| formula | symmetry | case | theory | result | measured |
|---|---|---|---|---|---|
| CsKSnF$_6$ | P312 | - | r2SCAN | average volume per atom 22.6 Å³ per atom | - |
| Y$_5$SbBi$_4$ | I4/m | - | r2SCAN | density of electronic states g(E) within roughly 0.2 eV on either side of the Fermi level 0.115 states/eV per atom | - |
| Kr | Fm$\bar{3}$m | at 4 GPa | rVV10 | bulk modulus K 27 GPa | Kr (solid, Fm-3m) at ambient pressure: bulk modulus = 3.45 GPa (0 K) |
| Na$_2$PdS$_2$ | Cmc2$_1$ | - | PBE0 | calculated minimum direct energy gap 3.306 eV | - |